Computed values

crystal, symmetry, case, method, result
Li2AsF, Cmcm, no spin, r²SCAN+rVV10, cell volume per atom 18.3 A^3/atom
cubic Ti15Mn8Co8Ga, F-43m, "double counting: fixed, bands: pbesol, kelvin: 600", "PBEsol+DMFT at 600 K with a fixed double counting, paramagnetic", PM-state E_gap (DMFT) 0.0 eV; DMFT mass enhancement 1/Z 1.26; Sommerfeld coefficient γ per formula unit from DMFT 18.9 mJ/(mol K²); local magnetic moment at long times in dynamical mean-field theory 0.13 μB; max. local √⟨m_z²⟩ (DMFT) 1.81 μB